interstitial F at the coincidence interface of Al-terminated θ-CuAl2(001) with Ti(0001) (1.08 nm² of interface per solute atom, supercell with 3:15 surface cells, rotation angle 15°, in-plane strains in Ti of 0.1% and -3.6%) was studied in DFT (PBEsol) (remark: not checked against measurements; an idealized interface, with no sites tried inside the Ti; the partner has distorted; may depend strongly on the coverage; the interface was relaxed in a higher electronic state), where its segregation energy for the energetically preferred site, interstitial solute in bulk CuAl<sub>2</sub> as reference (negative = stable segregation) equals -0.57 eV.